DFT results

Compound	Symmetry	Case	Theory	Remark	Result
Zr$_4$NiAg intermetallic	P4/mcc	(101) slab, 8.2 Å film	BEEF-vdW	doubtful: it includes the strain energy of another functional's geometry	E$_{surf}$ 1.60 J/m2
Al5P3Sb2	Imm2	neutral Sb interstitial, 50-atom cell, from the pure elements	mBEEF	doubtful: it includes the strain energy of another functional's geometry	defect formation enthalpy ΔH$_f$ 4.13 eV
Sr$_5$In$_3$ intermetallic	Fmmm	tin at the indium position (site 1 of 3), 1 in 12	DFT-HSE06	-	substitutional energy -0.79 eV
magnesium platinum gallium germanide (Mg$_3$PtGa$_3$Ge$_2$)	P$\bar{6}$2m	(10$\bar{1}$0) slab, 17.5 Å film	MACE-MPA-0 (machine-learned potential)	-	E$_{surf}$ 0.67 J/m2
La$_4$AgIn intermetallic	P4/mmm	-	DFT-HSE06	-	average DOS within approximately ±0.2 eV of the Fermi level 0.935 states/eV per atom
K3NaAg2SbBi	Pm	-	DFT-PBEsol	-	volume per atom 32.1 Å3/atom
CdSiSb2	-	(110) film, about 9 Å thick (on the ordered crystal's own axes), with Bi for the outermost Sb	DFT-HSE06	-	valence band maximum below the vacuum level 4.70 eV
Cu$_2$HgGeSe$_2$Te$_2$	C2	cadmium at the mercury position, 1 in 4	r2SCAN+SOC	doubtful: the average over energy may be far from the value at the Fermi level itself, and can even change the other way	average DOS within approximately ±0.4 eV of the Fermi level 0.090 states/eV per atom
MnPb2	I4/mcm	-	MACE-MPA-0 (machine-learned potential)	not the ground state	E$_f$ 0.21 eV per atom
Nb2W2CN3	P3m1	Bi substituting for W (site 1 of 4), 25% Bi	HSE03	-	average DOS within approximately ±0.4 eV of the Fermi level 0.219 states/eV per atom
Sr$_2$Cu$_2$SSeF$_2$	P4mm	zinc at the copper position, 1 in 8	vdW-DF3-opt1	-	substitutional energy 1.15 eV
La$_5$Co$_2$Sn intermetallic	Fmmm	manganese at the cobalt position, 1 in 8	DFT-PBEsol	-	substitutional energy 0.95 eV
Na$_2$TlPO$_4$	I$\bar{4}$2m	sulfur at the oxygen position, 1 in 16	SevenNet-l3i5 (machine-learned potential)	-	substitutional energy 2.56 eV
Ba$_4$SrAu$_5$ intermetallic	P4/mmm	cadmium at the gold position (site 1 of 3), 20% Cd	DFT-HSE06	-	average DOS within approximately ±0.4 eV of the Fermi level 0.680 states/eV per atom
dizirconium silicide	I4/mcm	titanium at the zirconium position, 1 in 16	SCAN	doubtful: it includes the strain energy of another functional's geometry	substitutional energy 0.44 eV
La2Ni3MnSi4	P-4m2	-	DFT-HSE06	-	average DOS within approximately ±0.4 eV of the Fermi level 0.377 states/eV per atom; degree of spin polarisation around E$_F$ -4.70 %; highest spin moment of any atom 4.093 μB